Calculated properties

Task: estimate the TASK result for an In vacancy with 2 added H atoms near the amorphous Al<sub>2</sub>O<sub>3</sub>/bixbyite In<sub>2</sub>O<sub>3</sub>(001) interface (3.7 Å past interface 1 into the bixbyite In<sub>2</sub>O<sub>3</sub>) (remark: one site in one model; one charge is only metastable; the same calculation in HSE06 missed its lab check).
Answer: ε(+1/0) − E<sub>VBM</sub> of bixbyite In<sub>2</sub>O<sub>3</sub> -0.18 eV